First-principles data

Calculations on the gas-phase dissociative ionization e⁻ + Ru(allyl)I → RuI⁺ + allyl + 2 e⁻ with PBE0-D3(BJ)//ωB97X-D3(BJ) (remark: not checked against measurements) yield a thermodynamic threshold energy at 0 K of 10.87 eV.
With PBEsol + Boltzmann transport, we obtain for clean, flat fcc Ir(111) surface (102 Å² surface cell) (remark: the same calculation in r2SCAN missed its lab check) a surface diffuseness 1 − p (0 = fully specular) of 0.536, a thickness-normalized surface resistivity contribution, Δρ·t per surface, thick film of 3.15 μΩ cm nm, a surface diffuseness 1 − p of the unrelaxed structure (0 = fully specular) of 0.533 and a resistivity size-effect coefficient per surface, Δρ × t, thick-film limit, diffuse limit (p = 0) of 5.88 μΩ cm nm.
With rev-vdW-DF2, we obtain for the reaction chd* → cyclo[CH2CHCHCHCHCH]* + H* on Ru(10-15) (chd: 1,3-cyclohexadiene) a transition-state C–H bond length for the bond being broken of 1.44 Å, an abs(ν_imag) at the TS, rigid slab of 585 cm-1, a q_ads(TS), net Bader charge of -0.25 e and a zero-point energy contribution to the forward activation barrier of -0.12 eV.
With r2SCAN, we obtain for an O atom (neighbours Ga at 1.87 Å (which has 3 O), Ga at 1.94 Å (5 O), In at 2.27 Å (5 O); 3.38 Å from the defect) at an O vacancy (charge +1; the missing O was bonded to 1 In and 2 Ga; nearest metals Ga at 1.9 Å, Ga at 2.0 Å, In at 2.5 Å, In at 2.9 Å and Ga at 3.2 Å) in indium gallium oxide (amorphous, 1 In per 1 Ga) (remark: a learned potential made the glass; it may ionize in a larger cell; this form is never the stable one in HSE06) a s-like net spin within the atom's PAW radius of 0.004 electrons and a spin-up minus spin-down p occupancy of the atom's PAW sphere of 0.059 electrons.
With PBEsol, we obtain for yttrium-doped wurtzite AlN (25% of cation sites) (stress-free, one quasi-random Al36Y12N48 cell) (remark: the same calculation in HSE06 missed its lab check) a theoretical E_gap (counting any defect levels) of 2.89 eV.
With HSE06, we obtain for an O atom (bonded to 1 Ga at 1.83 Å, 2 Zn at 2.02 to 2.17 Å and 1 In at 2.24 Å; 6.6 Å into the amorphous InGaZn4O7 from the interface) in a stack of a-HfO2/a-InGaZn4O7 stack (remark: one small model of the interface) an IAO-derived net atomic charge q(O) in the ground state of -1.01 e.
Calculations on an isolated pair of neutral Ni and As atoms (lowest electronic state found, relative to the separate atoms) with scalar-relativistic LDA (remark: not checked against measurements) yield an interaction energy at a separation of 0.25 Å of 9495.8 eV, an interaction energy at a separation of 0.3 Å of 6226.9 eV, an interaction energy at a separation of 0.35 Å of 4179.5 eV, an interaction energy at a separation of 0.4 Å of 2824.6 eV, an interaction energy at a separation of 0.45 Å of 1979.2 eV and an interaction energy at a separation of 0.5 Å of 1435.8 eV.
Calculations on the reaction O-H* + MoOF4 → O-MoF4(OH)* on hydroxylated monoclinic ZrO2(-111), with 4.5 bridging OH per nm² (1.33 nm² cell) with optB88-vdW//r2SCAN+rVV10 (remark: not checked against measurements; other bonds change too) yield a ΔE_rxn (separated reactants → adsorbed products) of -2.42 eV.
Calculations on the decomposition of adsorbed C2H5 to adsorbed CH3CH and adsorbed H on silicon-terminated TiSi(210) (indexed with b < c < a) with optB88-vdW//rev-vdW-DF2 (remark: the same calculation in rev-vdW-DF2 missed its lab check; the barrier may be too low, as DFT didn't follow the whole path) yield an ETS − EIS, with the adsorbed reactant as initial state of 0.75 eV.
Calculations on SiGe:In (F-43m, N_In = 8.7×10²⁰ cm⁻³, 3.7% of Ge sites) (ordered alloy, periodic array of neutral dopants, at the undoped r2SCAN lattice, no spin-orbit coupling) with HSE06 on r2SCAN geometries (remark: this method missed its lab check) yield a hole optical effective mass of 0.330 m_e and a ħω_p of 1.91 eV.
Calculations on Ge on Si's site next to a vacancy of O in α-quartz SiO2 (space group P3221) (charge -1, spin 1/2, about C1 symmetry, nucleus: Ge with 3 O at 1.84 to 1.87 Å and 1 Si at 2.62 Å, part of the defect and with the most spin) with HSE06 (remark: a lower, rearranged state exists; the isotropic part lacks core polarization) yield a ⁷³Ge principal hyperfine coupling constant of smallest magnitude of -488 MHz, a ⁷³Ge principal hyperfine coupling constant of intermediate magnitude of -494 MHz and a ⁷³Ge A-tensor eigenvalue of largest magnitude of -525 MHz.
Calculations on the reaction Al(C2H5)Br* → AlBr* + C2H5* on Al-terminated Al3Ti(110) with r2SCAN+rVV10//rev-vdW-DF2 (remark: this method puts whole depositions too far uphill) yield an energy of reaction with all species adsorbed separately of 0.51 eV.
Calculations on an In atom (bonded to 5 O at 2.02 to 2.19 Å) in amorphous InGaZnO4 of low density (5.24 g/cm³) (defect-free, quenched sample 8) with r2SCAN with semicore states (remark: such values missed their lab check, which had only other elements; a learned potential made the glass) yield a C_Q(¹¹⁵In) of -247 MHz.
Calculations on the reaction [C2H5S]* + Hf(NMe2)4 → NMe2* + [C2H5S]Hf(NMe2)3 (Hf(NMe2)4 = tetrakis(dimethylamido)hafnium) at a full inhibitor layer of ethanethiol (bound by EtSH + OH* → C2H5S* + H2O; 3.3 per nm²) on amorphous HfO2 with 6.7 OH/nm² (1.19 nm² cell) with HSE06-D3(BJ)//r2SCAN+rVV10 (remark: not checked against measurements; one patch of a glass that a learned potential made) yield an E(separated products) − E(separated reactants) of 0.27 eV.
Calculations on the band of the skeletal bend at C bonded to As and three C (mixed with the rock of CH3 bonded to C; the 3rd highest in wavenumber of 3 such; 2 modes per cell) at the reacting site after the step AsH2C(CH3)3(g) → AsHC(CH3)3* + H* (at two bonded surface atoms (bare Al and bare As)) on clean AlAs(110) (1.4 nm² cell) with PBEsol (remark: not checked against measurements; the product may have lower forms; rough, from few k-points) yield an IR band intensity per simulation cell (sum over both field directions parallel to the surface) of 4.8 km/mol.
Calculations on a Si dangling bond (backed by three Si) near the interface of HfO2/SiO2 on Si(001) (model 2) (0.6 Å into the Si from interface 1, the upper (001) face of Si against SiO2, total charge 0, reaction: Si• + H2 → Si-H + H) with LC-ωPBE (remark: one path at one site in one model; the products have a lower arrangement; the same calculation in HSE06 missed its lab check) yield a final-state energy relative to the isolated neutral dangling bond and gas-phase H2 of 0.96 eV.
With r2SCAN, we obtain for P substituting for Al at the Σ5 (310)[001] symmetric tilt grain boundary in CsCl-type NiAl (substituting on the most compressed Al site, one solute atom per 0.78 nm²) (remark: not checked against measurements) an energy change on moving the solute from a substitutional site in bulk NiAl to the segregation site of -0.45 eV.
Calculations on the reaction SiCl3* → SiCl2* + Cl* on Mo(321) with harmonic transition-state theory on r2SCAN+rVV10//rev-vdW-DF2 (remark: the same calculation in rev-vdW-DF2 missed its lab check on barriers; a reactant or product has no intact minimum; further bonds break past the saddle) yield a log10 of the rate constant of the forward reaction in s⁻¹ at 200 °C of 11.6, a log10 of the rate constant of the forward reaction in s⁻¹ at 300 °C of 11.8 and a log10 of the rate constant of the forward reaction in s⁻¹ at 400 °C of 11.9.
Calculations on the removal of one surface atom as RuCl(g) on initially bare RuO2(110), after replacing 3.4 O per nm² by 2 Cl each (1.18 nm² cell) with rev-vdW-DF2//r2SCAN+rVV10 (remark: not checked against measurements; an upper bound; its electronic state is in doubt) yield a lowest-energy removal cost among the sites examined, any ligands taken off the surface of 7.58 eV.
Calculations on Si–N bond cleavage by HF together with H3O⁺ in the silicon nitride cluster model Si(NH2)2(OH)-NH2 in aqueous solution (3 further explicit waters, etchant at 1 mol/L, its parts already together, an alternative to the lowest path found, associative path) with LC-ωPBE-D3(BJ)/SMD//B3LYP-D4 (remark: this method missed its lab check; ωB97M-V's Si-N barriers are far below those from measured etch rates) yield an activation free energy at 25 °C (largest rise from the reactants or any earlier minimum) of 61.4 kJ mol⁻¹.
With rev-vdW-DF2, we obtain for Al(CH3CH(CH2)CH3)3Cl adsorbed on the Al/Sc-terminated Al3Sc(111) surface a d(Cl_ads–Sc_surf), shortest of 2.46 Å, a length of the longest Al-C bond within the adsorbed species of 2.01 Å, a d_max(C-C) within the adsorbate of 1.54 Å and an Al–Cl bond distance in the adsorbate of 2.46 Å.
Calculations on C on Si's site next to In on Si's site in diamond cubic Si (space group Fd-3m) (in its lowest form at each charge) with HSE06 yield a change in defect formation energy at -1.5% volumetric strain under hydrostatic deformation, charge state 0 of -116 meV, a change in defect formation energy at +1.5% volumetric strain under hydrostatic deformation, charge state 0 of 109 meV, a formation energy relative to the unstrained crystal at -2% biaxial strain in the (001) plane, most stable orientation, defect charge 0 of -302 meV, a formation energy relative to the unstrained crystal at +2% biaxial strain in the (001) plane, most stable orientation, defect charge 0 of 95 meV, a change in defect formation energy at -1% strain under uniaxial stress along [110] for charge state 0, most favorable orientation of -116 meV and a change in defect formation energy at +1% strain under uniaxial stress along [110] for charge state 0, most favorable orientation of 13 meV.
Calculations on tetrakis(dimethylamido)hafnium adsorbed on a full inhibitor layer of thiophene (bound by thiophene → C4H3S* + ½ H2; 4.7 per nm²), less one molecule per cell, on pristine Cu(111) (1.48 nm² cell) with r2SCAN+rVV10 yield a shortest hafnium–hydrogen distance, from the molecule to an inhibitor of 3.14 Å, a z(Hf, precursor) − z(top heavy atom, undisturbed layer) of 2.6 Å and a net Bader charge of the adsorbed molecule of 0.00 e.
With ωB97M-V/C-PCM//B3LYP-D4, we obtain for the aqueous oxidation of the Si-H bond of SiH(SiH3)2-H (a cluster model of silicon) by H2O2 with H3O⁺ (3 further explicit waters, etchant at 1 mol/L, its parts already together, one-step oxidation) (remark: this method missed its lab check; probably too high, as this functional overestimates saddles with a long O-O bond) an activation free energy at 25 °C (largest rise from the reactants or any earlier minimum) of 140.4 kJ mol⁻¹ and a log10 k (Eyring, per bond, k in s⁻¹, 25 °C, 1 M preassociated etchant) of -11.8.